DFT results

1. Bi5FrS8 (C2/m): r2SCAN+rVV10 average Bader volume of Fr 43.9 Å³, average Bader volume of Bi 22.0 Å³, average Bader volume of S 31.2 Å³
2. zircon-type HoAsO4: DFT (r2SCAN) in-plane electron effective mass m*_ab 0.49 m_0, c-axis electron effective mass 0.43 m_0
3. C4H6N2OS (P212121): DFT (r2SCAN) r2SCAN E_g w/o SOC 4.00 eV
4. C6H10N6O4 (P-1): r2SCAN+rVV10 per-atom electron population of the occupied C(2p) states 2.0, DOS-weighted average of E − E_VBM over occupied C 2p states -5.94 eV, per-atom electron population of the occupied H(1s) states 0.5, DOS-weighted average of E − E_VBM over occupied H 1s states -7.07 eV, per-atom electron population of the occupied O(2p) states 4.7, DOS-weighted average of E − E_VBM over occupied O 2p states -3.41 eV
5. LaRhS (P-6m2): DFT (r2SCAN) cell volume per atom 20 Å^3/atom
6. Cr2Cs3I9 (R-3c): r2SCAN+U+rVV10 average Bader volume of Cs 39.5 Å³, average Bader volume of Cr 11.7 Å³, average Bader volume of I 46.7 Å³
7. RbOCN (Ima2): DFT (r2SCAN) electron m* (∥ a) 0.54 m_0, electron effective mass m_e* along the b direction 0.59 m_0, c-axis electron effective mass 0.60 m_0
8. Pd3Sr (R-3m): DFT (r2SCAN) G-modulus 36.7 GPa, Young modulus 98.5 GPa, Poisson's coefficient ν 0.34, crystal density 8.73 g/cm³, hydrostatic bulk modulus 104 GPa, elastic anisotropy index Aᵁ 0.18
9. Ba5Cd2Sb5F (Cmcm): r2SCAN+rVV10 bulk modulus 38 GPa
10. PbTl2TeO8 (P2/m): DFT (r2SCAN) E_above_hull 51 meV atom⁻¹, cohesion energy 3.57 eV atom⁻¹, crystal density 8.81 g/cm³, DFT+SOC formation energy -0.857 eV atom⁻¹
11. Co6CrTi5 (Cmmm): DFT (r2SCAN) local magnetic moment on Cr 2.74 μ_B
12. ordered CsSr0.5Ca0.5As (P-4m2): r2SCAN+rVV10 zz component of the Cs electric-field-gradient tensor in its principal axis system -3.02 ×10²¹ V/m², electric field gradient asymmetry η at the cesium nucleus 0.10, magnitude of e²qQ/h at the Cs site 0.251 MHz, maximum cesium nuclear quadrupole resonance (NQR) frequency 0.054 MHz, zz component of the Sr electric-field-gradient tensor in its principal axis system 4.67 ×10²¹ V/m², electric field gradient asymmetry η at the strontium nucleus 0.00
13. BaMn2AsP (I4mm): DFT (r2SCAN) stiffness matrix element C11 118 GPa, stiffness matrix element C12 13.9 GPa, stiffness matrix element C13 30.8 GPa, stiffness matrix element C33 85.7 GPa, stiffness matrix element C44 25.8 GPa, stiffness matrix element C66 36.0 GPa
14. Ta2ZnAl (Amm2): DFT (r2SCAN) L* value 77, a* -3, yellowness (b*) 3, C*_ab 4
15. ScZrRh2 (P4/mmm): DFT (r2SCAN) cell volume per atom 17 Å^3/atom
16. In2Mg2Ba (P4/mmm): DFT (r2SCAN) magnitude of e²qQ/h at the Mg site 7.97 MHz, maximum magnesium nuclear quadrupole resonance (NQR) frequency 2.35 MHz, zz component of the In electric-field-gradient tensor in its principal axis system 5.59 ×10²¹ V/m², electric field gradient asymmetry η at the indium nucleus 0.00, magnitude of e²qQ/h at the In site 104 MHz, maximum indium nuclear quadrupole resonance (NQR) frequency 17.4 MHz